Calculated properties

According to r²SCAN, the point defect S(Se) (site 2 of 3) in TiMoSe3Te in P3m1 (1 in 12) (remark: doubtful: it includes the strain energy of another functional's geometry) has a ΔE_sub of -0.2 eV. At the HSE06 level, the point defect Re(Zr) in cubic ZrN (1 in 16) shows a ΔE_sub of 5.1 eV. At the r2SCAN+D3(BJ)-ATM level, the point defect Au(Zn) (next to 4 Sc, 3 Zn and 4 Zr) in Sc2Zr3Zn2 in R3m (1 in 8) shows a ΔE_sub of -0.7 eV. According to PBEsol, Se substituting for P (site 1 of 2) in In6P2As3Sb in C2 (1 in 6) (remark: doubtful) has a ΔE_sub of -0.3 eV. According to HSE06, the point defect S(O) (site 4 of 5) in pseudowollastonite-type SrSiO3 (1 in 18) (remark: doubtful: it includes the strain energy of another functional's geometry) has a ΔE_sub of 3.1 eV. According to r²SCAN, the point defect As(Si) in Ti3Si in Cmcm (1 in 8) (remark: doubtful: the cells may differ in a second way, such as a distortion that only some of them made, so their differences needn't come from the stated change) has a ΔE_sub of -0.6 eV. According to GAM, the point defect Lu(Sn) in stannite-type Cu2HgSnTe4 (1 in 4) has a ΔE_sub of -0.7 eV. According to WC, the point defect Hf(Ti) in TiMnCu4Ga2 in P4/mmm (1 in 4) (remark: doubtful: it includes the strain energy of another functional's geometry) has a ΔE_sub of 0.0 eV.